Computed values

## Ru2Al3 (I4/mmm, No. 139), vacancy-mediated Au diffusion, substitutional on the Ru site, paired with V_Ru
r²SCAN results
Bader charge of Au (at the transition state): -2.28 e
magnetic moment of Au (at the transition state): 0 μB
relaxation volume (at the transition state): 8.1 Å³
shortest Au-Al distance (at the transition state): 2.59 Å
shortest Au-Ru distance (at the transition state): 2.97 Å